Computed values

- In4As3S (space group I-42m): anisotropic Eliashberg theory in r²SCAN superconducting temperature by anisotropic Eliashberg theory in r2SCAN 0.3 K
- rhombohedral CdAgCs2 (space group R3m): anisotropic Eliashberg theory in r²SCAN superconducting temperature by anisotropic Eliashberg theory in r2SCAN 0.0 K
- hexagonal AlSrLi4 (space group P6/mmm): anisotropic Eliashberg theory in r²SCAN superconducting temperature by anisotropic Eliashberg theory in r2SCAN 0.7 K
- tetragonal Ni4Si (space group I4/m): anisotropic Eliashberg theory in r²SCAN superconducting temperature by anisotropic Eliashberg theory in r2SCAN 0.0 K
- Ti2GeN (space group P63/mmc): anisotropic Eliashberg theory in r²SCAN superconducting temperature by anisotropic Eliashberg theory in r2SCAN 1.8 K
- rock-salt hafnium nitride (space group Fm-3m): anisotropic Eliashberg theory in r²SCAN superconducting temperature by anisotropic Eliashberg theory in r2SCAN 13.8 K; vs measured: superconducting temperature 6.2 K
- monoclinic CdAu3Li (space group C2/c): anisotropic Eliashberg theory in r²SCAN superconducting temperature by anisotropic Eliashberg theory in r2SCAN 0.0 K
- rock-salt zirconium carbide: anisotropic Eliashberg theory in r²SCAN superconducting temperature by anisotropic Eliashberg theory in r2SCAN 0.0 K